Within DFT (r2SCAN), Ni replacing In (Ni_In) in InP (total spin moment of 3 μB in the 0 charge state and 2 μB in the -1 charge state) (remark: this method missed its lab check) is found to have a transition level above valence band (0/-1) of 0.38 eV and a transition level below conduction band (0/-1) of 0.65 eV. As measured, InP (F-43m) has a defect level above the valence band of 0.48 eV (for Ni, first acceptor, isolated substitutional, DLTS).
Within ωB97M-V//ωB97X-D3(BJ), the gas-phase dissociation CrO2(OH)(OiPr)⁻ → CrO2(OiPr)⁻ + OH (remark: not checked against measurements; the double hybrid and the other functionals disagree) is found to have a dissociation energy at 0 K of 3.45 eV.
Within r2SCAN+rVV10, the band of the O-H stretch of weakly hydrogen-bonded OH bonded to Si (the higher in wavenumber of 2 such; 2 modes per cell) at the reacting site after the step O-Ru(C5H5)* + HCOOH → O-Ru(O2CH)* + CpH (earlier: RuCp2 binds at O-H and loses Cp as CpH) on α-cristobalite SiO2(101) surface with 4.9 single silanol groups per nm² (A_cell = 1.6 nm²) (remark: the product may have lower forms) is found to have a mean length of the stretching bonds of 0.965 Å, a Cartesian force constant between the bond's two atoms (along the bond) of 48.3 eV/Å² and a hydrogen-bond length from H to O of 2.49 Å.
the reaction Co(acac)2(g) + 2 SiH2Cl2(g) → CoSi2(s) + 2 CH3CCH(g) + 2 HCHO(g) + 2 CO(g) + H2(g) + 4 HCl(g) (acac: acetylacetonate) was studied in r2SCAN+rVV10//rev-vdW-DF2 (remark: this method missed its lab check, putting depositions too far uphill), where its electronic reaction energy equals 11.31 eV, its reaction free energy with each gas at 1 bar (200 °C) equals 4.82 eV, its reaction free energy with each gas at 1 bar (300 °C) equals 3.63 eV and its reaction free energy with each gas at 1 bar (400 °C) equals 2.45 eV.
Within DFT (r2SCAN), Pt on Zr's site in monoclinic ZrO2 (P21/c) (net spin 1 μB at charge -1 and 0 μB at charge -2, in a metastable form at charge -2) (remark: one charge is never the lowest (negative U); the host also self-traps holes; from an extrapolated curve; such barriers missed their lab check, and real ones can be far lower) is found to have a classical capture barrier from the configuration-coordinate curves (hole capture at charge -2) of 1.05 eV.
Within r2SCAN+rVV10, trisilylamine adsorbed on hydroxylated wurtzite ZnO(0001), with 5.6 bridging OH per nm² (molecular adsorption, coverage 0.92 nm⁻²) (remark: the slab has an unscreened polarization field; at best metastable, as a reacted form is lower in r2SCAN+rVV10; a bond of the surface opens) is found to have a shortest bond from adsorbate N to surface Zn of 2.14 Å, a shortest bond from adsorbate Si to surface O of 1.75 Å, a shortest bond from adsorbate H to surface Zn of 1.74 Å, a largest change in Si-H bond length on adsorption of 0.226 Å and a largest change in Si-N bond length on adsorption of 0.072 Å.
a free-standing (010) slab of polar orthorhombic (Pca21) Hf0.5Zr0.5O2 with 6 cation layers (polar axis c, Hf and Zr in alternate planes, 2×1 cell, bare, doped with 2 La for Hf and 1 O vacancy per 53 Å² cell, dopants in the second cation layer) was studied in one-shot HSE06 on r2SCAN+rVV10 orbitals and geometries (remark: the same calculation in r2SCAN+rVV10 missed its lab check; includes a move of the O vacancy to the surface; the doped film is only metastable with the dopants in the middle), where its segregation energy from the film's middle (negative if favorable) equals -0.055 eV per La.
Ga–O scission by 2 HF(aq) in the Ga(OH)2(H2O)-OGa(OH)2(H2O) cluster representing Ga2O3 (explicit solvation by 3 extra waters, 1 molar etchant in preassociated form, bond from metal to entering group formed first) was studied in r2SCAN-D4/SMD//B3LYP-D4 (remark: this method missed its lab check; includes the metal's uptake of water; the metal may hold too few waters; forms with a further bridge, which can be much lower, were left out), where its Gibbs energy of the product complex relative to the separated reactants (25 °C) equals -55.4 kJ/mol.
Within r2SCAN+rVV10, the ligand transfer F* + SiBr4 → Br* + SiFBr3, which hands Br to a top Hf atom (originally bonded to 5 F and 3 O) on fluorinated (-111) facet of m-HfO2 carrying 18.3 F per square nanometre (A = 1.31 nm² per surface cell) (remark: the product has a lower form; the starting site has a lower form; the surface is metastable, as it has a lower form) is found to have a length of the new Br-Hf bond in the product of 2.57 Å.
Within ωB97X-D3(BJ), the product-side complex along the gas-phase abstraction path from RuH2(PF3)4 + OH to RuH(PF3)4 + H2O (doublet spin state) is found to have an entropy at 298 K and 1 bar relative to the separated reactants of -105.9 J/(mol K), a total Hirshfeld charge on the first reactant's atoms of 0.11 e and a net spin population on the first reactant's atoms of 1.00.
non-polar orthorhombic (Pbcn) HfO2 with Sr on 3.12% of the cation sites and Ta on 6.25% of the cation sites (stress-free, one quasi-random Hf29Ta2SrO64 cell) was studied in DFT (PBEsol) (remark: not checked against measurements), where its energy relative to the polar Pca21 phase equals 55.3 meV per formula unit.
Within ωB97X-D3(BJ), the reactant complex of the gas-phase ligand exchange MoI4 + BCl3 → MoClI3 + BCl2I (triplet) is found to have a B-I distance (bond that the reaction forms) of 3.64 Å and a B-I Mayer bond order (bond that the reaction forms) of 0.03.